Computed values

crystal; symmetry; theory; remark; E_mix (ref. Y₃PSb₂ and Y₃AsSb₂, both I4/mmm) [meV/atom]
orthorhombic Y₆AsPSb₄; Cmmm, orthorhombic; AM05; doubtful: it includes the strain energy of another functional's geometry; 0.842